First-principles data

Q: What does HSE06 give for IrPdSi [P4/nmm] (on the lattice of IrNiSi)?
A: The N(E) within ~0.2 eV of EF is 0.422 states/eV per atom.

Q: What does PBEsol give for GaSnBi [I4mm]?
A: The N(E) within ~0.2 eV of EF is 0.499 states/eV per atom and the mean Fermi speed is 11.23 10⁵ m/s.

Task: estimate the rSCAN result for V5Cr3 [P4/mmm].
Answer: N(E) within ~0.2 eV of EF 1.155 states/eV per atom

Task: estimate the AM05 result for ordered TiFeRhIn0.5Al0.5 [P-4m2].
Answer: N(E) within ~0.2 eV of EF 0.185 states/eV per atom

Q: What does PBEsol+SOC give for Au3Cd [I4/mmm] (+2% uniaxial strain along [110])?
A: The N(E) within ~0.2 eV of EF is 0.310 states/eV per atom and the mean Fermi speed is 12.03 10⁵ m/s.

Q: What does r²SCAN give for Ca6Mg2CN [P4/mmm]?
A: The N(E) within ~0.2 eV of EF is 0.824 states/eV per atom.

Task: estimate the SCAN result for Sc3S2 [R-3m] (-4.5% biaxial strain in the (10-10) plane) (remark: doubtful: the average over energy may be far from the value at the Fermi level itself, and can even change the other way).
Answer: N(E) within ~0.2 eV of EF 0.832 states/eV per atom

Q: What does r2SCAN+SOC give for Sn3ZnSe4 [R-3m]?
A: The N(E) within ~0.2 eV of EF is 0.075 states/eV per atom.

Task: estimate the SOGGA11 result for PbGeSi3 [C2/m].
Answer: N(E) within ~0.2 eV of EF 0.120 states/eV per atom

Q: What does PBEsol give for UPt [Cmcm] (+2.4% biaxial strain in the (001) plane)?
A: The N(E) within ~0.2 eV of EF is 2.175 states/eV per atom, the mean Fermi speed is 1.441 10⁵ m/s, the spin polarization ratio near the Fermi energy is 31.86 %, the energy difference ΔE with respect to the unstrained lattice is 14.14 meV/atom and the direction-averaged in-plane stress σip (positive for tension) is 4.521 GPa.

Q: What does BEEF-vdW give for Ca4Se3 [R-3m]?
A: The N(E) within ~0.2 eV of EF is 0.158 states/eV per atom.

Task: estimate the HSE06 result for NiAs-type ScTe (-2.4% uniaxial strain along [11-20], other dimensions held).
Answer: N(E) within ~0.2 eV of EF 0.486 states/eV per atom

Task: estimate the WC result for CaPt2AlSn [P4/nmm] (-2% uniaxial strain along [110]).
Answer: N(E) within ~0.2 eV of EF 0.543 states/eV per atom

Q: What does r²SCAN give for Mg2NiGaO6 [R3] (+1% biaxial strain in the (0001) plane, other dimensions held)?
A: The N(E) within ~0.2 eV of EF is 0.496 states/eV per atom, the spin polarization ratio near the Fermi energy is -96.70 %, the highest spin moment of any atom is 0.173 Bohr magnetons, the energy difference ΔE with respect to the unstrained lattice is 2.414 meV/atom and the direction-averaged in-plane stress σip (positive for tension) is 4.437 GPa.

Task: estimate the HSE06 result for La5SbBi4 [I4/m] (+2% uniaxial strain along [001]).
Answer: N(E) within ~0.2 eV of EF 0.072 states/eV per atom

Task: estimate the vdW-DF2 result for Ti3Cr2C2N3 [I4mm] (at 12 GPa).
Answer: N(E) within ~0.2 eV of EF 0.446 states/eV per atom, spin polarization ratio near the Fermi energy 12.91 % and highest spin moment of any atom 2.443 Bohr magnetons

Q: What does BLYP give for HfRu3C [Pm-3m] (-0.8% biaxial strain in the (110) plane)?
A: The N(E) within ~0.2 eV of EF is 0.298 states/eV per atom.

Task: estimate the LDA result for L1₂-ordered Pt3Ag (+0.5% uniaxial strain along [110]) (remark: doubtful).
Answer: N(E) within ~0.2 eV of EF 0.952 states/eV per atom

Q: What does MS-B86bl give for infinite-layer SrCuO2 [P4/mmm]?
A: The N(E) within ~0.2 eV of EF is 0.177 states/eV per atom and the mean Fermi speed is 6.896 10⁵ m/s.

Q: What does r2SCAN+SOC give for Y3Zn4Al2 [C2/m]?
A: The N(E) within ~0.2 eV of EF is 0.579 states/eV per atom.

Task: estimate the MS1 result for MnFe4Pt4Ni [P4mm].
Answer: N(E) within ~0.2 eV of EF 0.585 states/eV per atom, spin polarization ratio near the Fermi energy -41.09 % and highest spin moment of any atom 3.678 Bohr magnetons

Q: What does HSE06 give for BaMgAg5P2 [P4/mmm] (remark: doubtful)?
A: The N(E) within ~0.2 eV of EF is 0.194 states/eV per atom.

Q: What does BLYP give for KPdF6 [R-3m]?
A: The N(E) within ~0.2 eV of EF is 1.112 states/eV per atom.

In the lab, MnCo2Si (Fm-3m) shows an ordered moment of 3.57 μB (Heusler, for Mn).
Task: estimate the MS-PBEl result for L21 MnCo2Si.
Answer: N(E) within ~0.2 eV of EF 0.308 states/eV per atom, mean Fermi speed 5.043 10⁵ m/s, spin polarization ratio near the Fermi energy 100 % and highest spin moment of any atom 3.042 Bohr magnetons

Task: estimate the PBEsol+SOC result for MgCo2 [Fd-3m] (spins parallel).
Answer: N(E) within ~0.2 eV of EF 1.286 states/eV per atom, highest spin moment of any atom 1.450 Bohr magnetons and maximum absolute m_orb over all atomic sites 0.080 Bohr magnetons

Q: What does LDA give for VMo3 [Fm-3m] (at 5 GPa)?
A: The N(E) within ~0.2 eV of EF is 0.522 states/eV per atom and the mean Fermi speed is 6.593 10⁵ m/s.

Q: What does r²SCAN give for Ti5Zr [Amm2] (on the lattice of Ti5Nb)?
A: The N(E) within ~0.2 eV of EF is 1.230 states/eV per atom.

Task: estimate the PBEsol result for La3Si4Sn2 [C2/m].
Answer: N(E) within ~0.2 eV of EF 0.564 states/eV per atom

Task: estimate the rSCAN result for Rb2TlScCl6 [P4/mmm].
Answer: N(E) within ~0.2 eV of EF 0.163 states/eV per atom

Task: estimate the r²SCAN result for ordered Sr0.5Ca0.5Co2C2 [I422] (on the lattice of SrCaCo4N4).
Answer: N(E) within ~0.2 eV of EF 0.489 states/eV per atom

Q: What does LDA+SOC give for Hf3Ti3CoSeS [P-6]?
A: The N(E) within ~0.2 eV of EF is 0.668 states/eV per atom.

Task: estimate the r²SCAN result for HfVSi [P-62m].
Answer: N(E) within ~0.2 eV of EF 0.923 states/eV per atom, spin polarization ratio near the Fermi energy 35.76 % and highest spin moment of any atom 1.235 Bohr magnetons